Simulation summary

Q: What does r2SCAN's bands fitted to HSE06's (with spin-orbit coupling) give for Ga4GeSb2Se [I-42m]?
A: The E$_g$ used (HSE06+SOC) is 0.57 eV.

Measurements on CdGa2S4 (I-4) find a density of 4.03 g/cm³ (defect chalcopyrite).
Q: What does r2SCAN give for defect chalcopyrite cadmium thiogallate [I$\bar{4}$, No. 82]?
A: The ρ$_{calc}$ is 3.95 g/cm³, the signed distance to the hull of all other phases (positive above) is -30 meV per atom and the cohesive energy is 3.50 eV per atom.